First-principles data

Task: estimate the scalar-relativistic PBE0 result for an isolated pair of neutral B and Pt atoms (lowest electronic state found, relative to the separate atoms) (remark: not checked against measurements; lacks spin-orbit coupling, which matters here).
Answer: interaction potential at an internuclear distance of 0.8 Å 116.4 eV, interaction potential at an internuclear distance of 0.9 Å 66.02 eV, interaction potential at an internuclear distance of 1 Å 36.59 eV, interaction potential at an internuclear distance of 1.1 Å 19.10 eV, interaction potential at an internuclear distance of 1.2 Å 8.533 eV and interaction potential at an internuclear distance of 1.3 Å 2.111 eV

Q: What does scalar-relativistic Hartree-Fock give for an isolated system of one neutral sodium atom and one neutral scandium atom (lowest electronic state found, relative to the separate atoms) (remark: not checked against measurements)?
A: The interaction potential at an internuclear distance of 0.125 Å is 11465.4 eV, the interaction potential at an internuclear distance of 0.15 Å is 8361.5 eV, the interaction potential at an internuclear distance of 0.2 Å is 4818.3 eV, the interaction potential at an internuclear distance of 0.25 Å is 3015.8 eV, the interaction potential at an internuclear distance of 0.3 Å is 2029.1 eV and the interaction potential at an internuclear distance of 0.35 Å is 1449.8 eV.

Task: estimate the r²SCAN result for B replacing Si at the (211) twin in C11b-structured WSi2 (substituting for Si 1.2 Å from the boundary plane, one solute atom per 0.85 nm²) (remark: not checked against measurements).
Answer: solute binding energy relative to a substitutional site in bulk WSi2, negative if bound -0.43 eV

Task: estimate the scalar-relativistic ωB97M-V result for an isolated system of one neutral beryllium atom and one neutral krypton atom (lowest electronic state found, relative to the separate atoms) (remark: not checked against measurements).
Answer: interaction potential at an internuclear distance of 2.4 Å 0.701 eV, interaction potential at an internuclear distance of 2.6 Å 0.434 eV, interaction potential at an internuclear distance of 2.8 Å 0.257 eV, interaction potential at an internuclear distance of 3 Å 0.144 eV, interaction potential at an internuclear distance of 3.25 Å 0.062 eV and interaction potential at an internuclear distance of 3.5 Å 0.019 eV

Q: What does r²SCAN+rVV10 give for WCl6 adsorbed on bare Cu(111) (coverage 1.14 per nm², intact)?
A: The deformation energy of the surface is 0.06 eV, the adsorbate contribution to the deformation energy is 0.61 eV, the interaction energy of the deformed adsorbate and surface is -3.07 eV and the non-local dispersion part of the adsorption energy is -0.61 eV.

Q: What does RPBE give for an N dangling bond bonded to three Ga, close to the interface of Si3N4 on polar GaN faces (0.8 Å into the GaN from interface 2, the N face, (000-1), of GaN against Si3N4, total charge 0, reaction: N• + H2 → N-H + H) (remark: one path at one site in one model; the released atom ends up bonded, not free; the reactants have a lower arrangement; not checked against measurements)?
A: The E_a (forward) is 0.18 eV.

Task: estimate the RPBE//rev-vdW-DF2 result for CHOH(ads) → COH(ads) + H(ads) on the Ni(111) surface (remark: not checked against measurements).
Answer: reaction energy for separately adsorbed reactants and products -0.70 eV

Task: estimate the r²SCAN+rVV10 with HSE06 band edges result for the point defect Gd_B in h-boron nitride (P63/mmc) (remark: may be too deep; the host's gap may be too narrow; 4f levels left out).
Answer: (0/−) acceptor level above the valence band 5.07 eV and (0/−) acceptor level below the conduction band 0.44 eV